Simulation summary

At the r²SCAN with semicore states level, an In atom (bonded to 5 O at 2.04 to 2.19 Å) in amorphous mixed oxide of indium, gallium and zinc in the atomic proportions 1:1:4 (defect-free, quenched sample 3) (remark: such values missed their lab check, which had only other elements; a learned potential made the glass) shows a ¹¹⁵In quadrupolar coupling constant C_Q of 282 MHz.